DFT results

According to ωB97M-V//ωB97X-D3(BJ), the reaction Fe(CO)(NO)(g) + e⁻ → Fe(NO)⁻(g) + CO(g) (remark: not checked against measurements; spin-contaminated) has a thermochemical reaction threshold ΔE(0 K) of -0.04 eV.
At the r²SCAN ΔSCF level, an In atom (with a share of the trapped electrons; neighbours O at 2.15, 2.17, 2.24 and 2.28 Å; nearest metal In at 3.05 Å; 2.03 Å from the defect) at an O vacancy (charge 0; the missing O was bonded to 4 In; nearest metals In at 2.0 Å, In at 2.0 Å, In at 2.5 Å, In at 3.0 Å and Zn at 3.4 Å) in amorphous 10:1:1 indium-gallium-zinc oxide (remark: not checked against measurements; a learned potential made the glass; it may ionize in a larger cell) shows a core-electron binding energy shift ΔCEBE of In 3d from the In mean in the defect-free film of -0.52 eV.